LDA run on Ni10AlGaAs2 (space group I4/mmm) (remark: doubtful: it includes the strain energy of another functional's geometry) finished: ΔH_mix relative to Ni₅GaAs (P4/mmm) and Ni₅AlAs (P4/mmm) = 0.882 meV atom⁻¹